NiSi2 (nickel disilicide) in Fm-3m, tungsten dopant on a nickel site (W(Ni))
functional: r²SCAN
remark: not checked against measurements; the real crystal may never be dilute in its defects; may not be converged with the cell's size
relative formation energy of W (most stable site = 0) under extreme Ni-rich conditions, at which a native defect forms at no energy cost: 0.39 eV